Calculated properties

1. YVO4 (Cmcm): DFT-PBEsol E − E(I41/amd) 94.08 meV atom⁻¹
2. SrSi2 (#166): hybrid DFT (HSE06) (remark: doubtful: it includes the strain energy of another functional's geometry) E − E(I41/amd) -19.08 meV atom⁻¹
3. InPO4 (#20): DFT (LDA) (remark: doubtful: it includes the strain energy of another functional's geometry) E − E(I41/amd) 99.32 meV atom⁻¹